Simulation summary

Y$_{3}$Sc$_{3}$In$_{2}$N$_{8}$ (P2/m), $\mathrm{P_{N}}$ (next to 1 In, 2 Sc and 3 Y), 1-in-16 replacement by PET-OMat-S (machine-learned potential) => energy of substitution 2.20 eV
ordered In$_{0.75}$Ga$_{0.25}$P$_{0.75}$As$_{0.25}$ (Amm2), neutral $\mathrm{V_{P}}$ (next to 1 Ga and 3 In), 32 atoms/cell by DFT-HSE06 => theoretical E$_{LUMO}$ − E$_{HOMO}$ 0.000 eV
zinc-blende GaN (F-43m), Ag substituting for Ga, 1 in 16 by r²SCAN+D3(BJ) => net spin magnetisation per cell 2 μB, largest single-site spin moment (m$_{max}$) 0.364 μB
Co$_{4}$Ni, film, in (110) orientation,, film thickness ~8 Å, {210}-oriented with respect to the parent cubic axes by DFT-PBEsol => cell parameter a 3.475 Å, lattice constant b 7.722 Å, nearest-neighbor distance averaged over all atoms 2.360 Å, vertical distance between the top and bottom atoms 6.727 Å